Calculated properties

crystal  space group  functional  rms group velocity of electrons at the Fermi energy [10⁵ m/s]  plasma frequency along the a axis [eV]  b-axis plasma frequency [eV]  Drude plasma frequency for E ∥ c [eV]
orthorhombic intermetallic CaOs2Al10  Cmcm  r2SCAN meta-GGA  3.06  1.97  2.20  2.31
cubic intermetallic Sc2ZrAg  Fm-3m  r2SCAN meta-GGA  4.04  3.16  3.16  3.16